{"compound": "orthorhombic lead hafnium oxide", "space_group": "Pbam", "method": "DFT-LDA", "C33 [GPa]": 274, "C44 [GPa]": 74.4, "C66 [GPa]": 89.8}
{"compound": "CdSiP2", "space_group": "I-42d", "method": "r2SCAN+D3", "C33 [GPa]": 112, "C44 [GPa]": 58.3, "C66 [GPa]": 54.8}
{"compound": "rock salt rubidium iodide", "space_group": "Fm-3m", "experimental value": "C44 = 2.79 GPa (NaCl type, single crystal, 298 K)", "method": "r2SCAN+D3", "C33 [GPa]": 31.5, "C44 [GPa]": 2.8, "C66 [GPa]": 2.8}
{"compound": "Sn5Cu6", "space_group": "C2/c", "method": "HSEsol", "C33 [GPa]": 156, "C44 [GPa]": 42.2, "C66 [GPa]": 47.6}
{"compound": "Zn2Ca", "space_group": "Imma", "method": "SCAN", "C33 [GPa]": 78.6, "C44 [GPa]": 27.0, "C66 [GPa]": 18.4}
{"compound": "Ca3Cr2Si3O12", "space_group": "Ia-3d", "experimental value": "C44 = 84 GPa (uvarovite, garnet, single crystal, 298 K)", "method": "DFT-LDA", "C33 [GPa]": 319, "C44 [GPa]": 83.8, "C66 [GPa]": 83.8}
{"compound": "KAl3(SO4)2(OH)6", "space_group": "R-3m", "method": "vdW-DF-cx", "C33 [GPa]": 70.7, "C44 [GPa]": 46.1, "C66 [GPa]": 69.6}
{"compound": "Si (elemental silicon)", "experimental value": "C33 = 166.1 GPa (single crystal, sample axes, axes 1 and 2 not cube axes, laser ultrasonics group velocity), C44 = 79.51 GPa (300 K)", "method": "revPBE+D3", "remark": "D3 may have made this false", "C33 [GPa]": 158, "C44 [GPa]": 77.9, "C66 [GPa]": 77.9}
{"compound": "chalcopyrite CGSe", "method": "revTPSS", "C33 [GPa]": 89.8, "C44 [GPa]": 38.4, "C66 [GPa]": 39.3}
{"compound": "cementite (triiron carbide)", "method": "optB86b-vdW", "C33 [GPa]": 294, "C44 [GPa]": 19.7, "C66 [GPa]": 138}
{"compound": "Li2GeO3 (lithium metagermanate)", "space_group": "Cmc2_1", "method": "r2SCAN0", "C33 [GPa]": 147, "C44 [GPa]": 60.5, "C66 [GPa]": 39.8}
{"compound": "PbAlO4B", "space_group": "Pnma", "method": "r2SCAN+rVV10", "C33 [GPa]": 162, "C44 [GPa]": 98.0, "C66 [GPa]": 63.4}